According to HSE06+D3, Li2HfCl6 (space group R-3) has a theoretical electronic band gap of 5.6 eV.

At the HSE06 level, MnFe3Co2Ni4 (space group Pmm2, #25) (remark: doubtful: it relaxed to a cell whose proportions differ from the given one's by over 8%) shows an E_form of -0.1 eV per atom.